r²SCAN+rVV10 predicts that a nanosheet of diarsenic trioxide (C2) (1-layer) has a computed E<sub>gap</sub> of 4.51 eV. In the lab, bulk As2O3 (phase not stated) shows a band gap of 4.0 eV (approximate value). HSE06 hybrid DFT gives SrMg<sub>3</sub>La<sub>2</sub> (110) (P4/mmm) (5.6 Å slab) a computed E<sub>gap</sub> of 0.00 eV. PBEsol+D3 gives MgHg<sub>3</sub>S<sub>4</sub> (P-4m2) a computed E<sub>gap</sub> of 0.35 eV. HSE06 hybrid DFT predicts that Ag<sub>8</sub>Ge (100) (I4/mmm) (17.2 Å slab) has a computed E<sub>gap</sub> of 0.00 eV.